First-principles data

compound; system; functional; remark; oxygen–gallium bond length [angstrom]; surface–adsorbate O–Ti bond length [angstrom]
amorphous InGaZnO4 with 6.9 OH per nm²; "surface O atom (bonded to Ga, and to Ti of the adsorbate; 0.4 Å below the adsorbate-free surface's top heavy atom) beside the adsorbed product of the step O-TiCl3* + H2O → O-TiCl2(OH)* + HCl (earlier: TiCl4 binds at O-H and loses Cl as HCl), coverage 0.86 per nm²"; r²SCAN+rVV10; "one small patch, and a learned potential made the glass; the surface is metastable, as it has a lower form; the product may have lower forms"; 1.87; 1.73